Calculated properties

TaSn₃S₈ (space group P3̄m1, #164), neutral tantalum-on-tin antisite defect (site 1 of 2), 36-atom supercell by r²SCAN+D3(BJ) → DOS near EF (about ±0.4 eV) 0.213 states/eV per atom
La2FeZnC (space group P4/mmm), Ga substituting for Zn, 25% Ga by HSE → DOS near EF (about ±0.4 eV) 0.533 states/eV per atom, spin polarization near the Fermi level 8.81 %, total spin moment ms of the cell 8.576 μB, largest atomic spin magnetic moment 2.791 μB
HfPtCuIn (space group F4̄3m, #216), neutral hafnium vacancy defect, 32-atom supercell by r²SCAN → DOS near EF (about ±0.4 eV) 0.395 states/eV per atom
Zr₈CO₃ (space group C2/m, #12), neutral zirconium vacancy defect (site 3 of 3), 36-atom supercell by r²SCAN → DOS near EF (about ±0.4 eV) 0.599 states/eV per atom
Mg₄Au₃In (space group R3̄m, #166) by HISS → DOS near EF (about ±0.4 eV) 0.240 states/eV per atom
Nb₃V₃Fe₂ (space group Fmmm, #69) by r²SCAN → DOS near EF (about ±0.4 eV) 0.734 states/eV per atom
MgIn₈Bi₆ (space group R3̄, #148) by LDA → DOS near EF (about ±0.4 eV) 0.413 states/eV per atom
Zr₄CoGa (space group P4/mcc, #124) by HSE → DOS near EF (about ±0.4 eV) 0.975 states/eV per atom
AuSnSb (space group F-43m), neutral Au interstitial, 24-atom cell by r²SCAN+D3(BJ) → DOS near EF (about ±0.4 eV) 0.348 states/eV per atom
rhombohedral Ni₃C, tantalum substitutional on nickel, 16.7% Ta-doped by MS-B86bl (remark: doubtful: the average over energy may be far from the value at the Fermi level itself, and can even change the other way) → DOS near EF (about ±0.4 eV) 0.553 states/eV per atom
SrMg2PtGe (space group I4mm) by r²SCAN → DOS near EF (about ±0.4 eV) 0.411 states/eV per atom
LaNi₃GaB (space group P3̄1m, #162), neutral boron-on-nickel antisite defect, 36-atom supercell by HSE12s → DOS near EF (about ±0.4 eV) 0.471 states/eV per atom
Zr₅TiZn₆ (space group Cmmm, #65), neutral zirconium vacancy defect (site 3 of 3), 36-atom supercell by LDA → DOS near EF (about ±0.4 eV) 0.773 states/eV per atom
Sc₃Hf₃MnTe₂ (space group P6̄2m, #189) by GGA-PBEsol → DOS near EF (about ±0.4 eV) 0.969 states/eV per atom, spin polarization near the Fermi level 0.28 %, largest atomic spin magnetic moment 0.809 μB, magnetocrystalline anisotropy energy (positive for an easy axis) -0.028 meV/atom, MAE per unit volume (positive for easy-axis anisotropy) -0.219 MJ/m³, mL (most magnetic element) -0.021 μB
Zr₃Ti₃GeSi₂ (space group P31m, #157) by HSE → DOS near EF (about ±0.4 eV) 0.477 states/eV per atom
Ca3Mg2AgTl6Al3 (space group F222) by r²SCAN → DOS near EF (about ±0.4 eV) 0.269 states/eV per atom
CoAg₃Ti₂Al₂ (space group C222, #21) by HSE → DOS near EF (about ±0.4 eV) 0.365 states/eV per atom
Sr3RhN3 (space group P63/m), neutral Rh vacancy, 28-atom cell by LDA → DOS near EF (about ±0.4 eV) 0.758 states/eV per atom
La₂Pt₂PAsO₂ (space group P4mm, #99) by MS-B86bl → DOS near EF (about ±0.4 eV) 0.393 states/eV per atom
Hf₃Ta₂NbC₆ (space group P1̄, #2) by HSE → DOS near EF (about ±0.4 eV) 0.226 states/eV per atom
Na₂CrMoO₄ (space group P2/m, #10), tungsten substitutional on molybdenum, substituted fraction x = 1/4 by r²SCAN+rVV10 (remark: doubtful: the cells may be in different spin or electronic states, so their differences needn't come from the stated change) → DOS near EF (about ±0.4 eV) 0.002 states/eV per atom, total spin moment ms of the cell 12 μB
IrNiCuAl₃ (space group P4mm, #99) by GGA-PBEsol → DOS near EF (about ±0.4 eV) 0.267 states/eV per atom
NiAs-type AlAs, bismuth substitutional on aluminum, substituted fraction x = 1/18 by HSE (remark: doubtful) → DOS near EF (about ±0.4 eV) 0.156 states/eV per atom
HfFeB₄ (space group Cmmm, #65), gallium substitutional on boron (site 2 of 3), substituted fraction x = 1/16 by r²SCAN+SOC → DOS near EF (about ±0.4 eV) 0.335 states/eV per atom